Compound; Space group; Theory; Result
RhSe2Zr6; P-62m, No. 189; DFT-r2SCAN; Fermi-level density of states 0.55 per eV per atom
CoIn2Sc; Cmcm, No. 63; DFT-r2SCAN; "NN Co–In separation 2.66 Å; NN Sc–Co separation 2.69 Å"
potassium calcium chloride; Cmcm, No. 63; r2SCAN+rVV10; V/N 26.9 A^3/atom
Ga2Mg3; Immm, No. 71; DFT-r2SCAN; "imaginary part of the dielectric constant due to interband transitions at 3 eV 9.6; imaginary part of the dielectric constant due to interband transitions at 5 eV 2.3"